Computed values

crystal; system; functional; remark; result
single Nb_Si defect 1.9 Å beneath the Si-terminated TaSi2(10-12) surface; -; RPBE on rescaled rev-vdW-DF2 geometries; the same calculation in rev-vdW-DF2 missed its lab check on pure metals; "Nb_Si defect formation energy with chemical potentials from solid Nb and solid Si 1.70 eV; ΔE_seg (this site minus the equivalent site at 4.2 Å depth) -0.10 eV"
nitrogen substituting for oxygen together with added hydrogen near the amorphous SiO2/amorphous InGaZnO4 interface; z = 1.3 Å into amorphous InGaZnO4, with z = 0 at interface 1; r²SCAN; "one site in one model; includes a wider rearrangement of the stack; an unsure charge correction; the passivant doesn't stay bonded at the defect; not checked against measurements"; ΔE_pass relative to H2 molecules, E_F at mid-gap of a-InGaZnO4 (negative = exothermic) -1.77 eV
uncovered (111) face of iridium; band of the rock of CH3 bonded to Pt (6 modes per cell) at the reacting site after the step Pt(MeCp)Me3 → C9H15Pt* + H* (Pt(MeCp)Me3 dissociates at a C-H bond of the ring's methyl), 1.0 nm² supercell; GGA-PBEsol; "such values missed their lab check in r2SCAN+rVV10; the product may have lower forms"; intensity-weighted ⟨ν̃_harm⟩ 836 1/cm
bare Ru(0001); "band of the C-O stretch of O bonded to C and Ru (the higher in wavenumber of 2 such; one mode per cell) at the reacting site after the step W(CO)6 → W(CO)5* + CO*, 1.0 nm² cell"; rev-vdW-DF2; the product may have lower forms; d_avg of the bonds involved in the stretching mode 1.230 Å